Calculated properties

Cu3NiS4 in I-42m; r²SCAN; formation energy: -0.3 eV/atom